Relaxed structures from a DFT study of the aqueous cleavage of the Si-Si bond of Si(OH)3-Si(SiH3)2GeH3 (a cluster model of SiGe) by F⁻; 3 further explicit waters

They can include metastable forms and fragments. Learned potentials proposed many of the starting structures.

The reactants' complex (1 F, 1 Ge, 18 H, 6 O and 4 Si atoms, charge -1, singlet), relaxed in B3LYP-D4 in a continuum of water:
30
pbc="F F F"
O 0.515 -1.146 -1.035
Si -0.133 0.274 -0.529
O 1.049 1.256 0.075
O -0.864 1.083 -1.758
Si -1.724 -0.196 1.114
Si -3.076 -1.993 0.47
Si -3.038 1.687 1.562
Ge -0.472 -0.779 3.071
F 3.048 -1.328 -1.118
O 3.048 -0.191 1.212
O 3.291 0.701 -2.719
O 0.897 1.477 -3.775
H 1.518 -1.246 -1.09
H 1.778 0.809 0.578
H -0.28 1.261 -2.545
H -4.082 -2.315 1.518
H -3.807 -1.678 -0.788
H -2.251 -3.208 0.234
H -3.843 2.062 0.368
H -2.177 2.845 1.923
H -3.976 1.439 2.69
H -1.361 -1.428 4.154
H 0.654 -1.775 2.715
H 0.186 0.477 3.681
H 2.631 -0.803 1.838
H 3.132 -0.704 0.359
H 3.618 1.431 -2.171
H 3.222 -0.078 -2.096
H 0.728 0.89 -4.529
H 1.769 1.175 -3.405

The products' complex (1 F, 1 Ge, 18 H, 6 O and 4 Si atoms, charge -1, singlet), relaxed in B3LYP-D4 in a continuum of water:
30
pbc="F F F"
O 0.684 -2.391 -1.303
Si -0.607 -1.733 -2.07
O -0.17 -0.28 -2.732
O -1.957 -1.626 -1.268
Si 0.664 1.148 0.546
Si 0.039 3.148 -0.499
Si 0.872 1.455 2.86
Ge 2.764 0.399 -0.322
F -0.779 -2.714 -3.371
O -3.101 0.757 -0.966
O 0.576 -2.685 1.389
O -2.067 -2.082 1.312
H -3.952 0.698 -1.424
H -2.672 -0.137 -1.108
H -0.381 0.124 0.314
H -0.097 2.965 -1.968
H 1.076 4.186 -0.254
H -1.255 3.651 0.035
H 1.257 0.175 3.516
H 1.92 2.466 3.162
H -0.408 1.916 3.461
H 3.183 -0.948 0.3
H 2.732 0.242 -1.857
H 3.853 1.44 0.02
H 0.773 -0.135 -2.899
H -2.278 -1.233 1.727
H -0.378 -2.434 1.5
H 0.677 -2.457 -0.314
H 1.077 -2.025 1.892
H -2.044 -1.891 0.32

An intermediate (1 F, 1 Ge, 18 H, 6 O and 4 Si atoms, charge -1, singlet), relaxed in B3LYP-D4 in a continuum of water:
30
pbc="F F F"
O 1.478 0.319 0.247
Si 0.348 -1.042 0.109
O 1.15 -1.472 -1.308
O 0.852 -1.651 1.609
Si -1.6 0.289 0.012
Si -3.359 -0.693 1.205
Si -2.315 0.42 -2.213
Ge -1.34 2.538 0.79
F -0.717 -2.451 -0.078
O 1.561 2.103 -1.827
O 4.123 -0.188 -0.106
O 3.605 -2.135 1.885
H 3.941 -1.518 1.2
H 0.759 -2.25 -1.73
H 0.366 -2.447 1.868
H -4.512 0.238 1.359
H -3.864 -1.918 0.527
H -2.926 -1.087 2.575
H -2.522 -0.94 -2.783
H -3.6 1.162 -2.351
H -1.308 1.115 -3.061
H -0.407 2.605 2.023
H -2.691 3.166 1.204
H -0.728 3.46 -0.291
H 1.512 1.459 -1.078
H 0.791 2.676 -1.693
H 3.153 0.011 -0.026
H 4.221 -0.587 -0.983
H 1.397 0.816 1.073
H 2.633 -1.998 1.842

An intermediate (1 F, 1 Ge, 18 H, 6 O and 4 Si atoms, charge -1, singlet), relaxed in B3LYP-D4 in a continuum of water:
30
pbc="F F F"
O 0.12 -2.559 -1.49
Si -1.322 -1.924 -1.856
O -1.207 -0.974 -3.161
O -2.067 -1.241 -0.573
Si -0.236 1.19 0.535
Si 0.073 3.338 -0.36
Si -0.175 1.799 2.804
Ge 2.066 0.484 0.402
F -2.338 -3.098 -2.297
O 0.841 0.744 -3.296
O 0.69 -3.08 1.054
O -1.838 -2.477 1.95
H 1.486 0.482 -2.615
H 0.564 1.636 -3.027
H -1.603 -0.413 -0.216
H -1.141 4.199 -0.205
H 0.322 3.295 -1.838
H 1.204 4.154 0.188
H 0.959 2.67 3.252
H -1.411 2.531 3.223
H -0.113 0.598 3.695
H 2.373 -0.743 1.314
H 2.488 0.003 -1.02
H 3.162 1.523 0.791
H -0.452 -0.326 -3.217
H -2.059 -2.051 1.093
H -0.17 -2.868 1.496
H 0.342 -2.777 -0.538
H 1.29 -2.363 1.318
H -1.85 -1.752 2.594

A reactant or product on its own (1 Ge, 12 H, 3 O and 4 Si atoms, singlet), relaxed in B3LYP-D4 in a continuum of water:
20
pbc="F F F"
O -0.072 -0.999 -2.744
Si -0.601 0.188 -1.729
O -2.232 0.014 -1.905
O -0.088 1.682 -2.201
Si 0.145 -0.071 0.465
Si -0.817 1.595 1.802
Si 2.479 0.127 0.483
Ge -0.511 -2.241 1.233
H 0.883 -1.128 -2.843
H -2.814 0.622 -1.426
H -0.296 1.999 -3.095
H -0.419 1.421 3.224
H -0.378 2.942 1.352
H -2.3 1.531 1.718
H 3.085 -0.851 -0.46
H 2.89 1.495 0.069
H 3.021 -0.135 1.843
H -2.045 -2.389 1.18
H 0.118 -3.336 0.347
H -0.048 -2.464 2.687
